crystal	symmetry	case	functional	remark	result
MoSSe	P3m1	+0.75% biaxial strain in the (0001) plane	PBE+D3(BJ)	-	directional harmonic mean hole mass ⟨1/mh*⟩⁻¹ 0.805 m₀; strain energy per atom 1.442 meV atom⁻¹; average in-plane stress (σxx + σyy)/2 (tensile > 0) 1.830 GPa
Pb6O	P-31c, #163	(0001)-plane biaxial strain: -3%	GGA-PBE	doubtful	strain energy per atom 6.351 meV atom⁻¹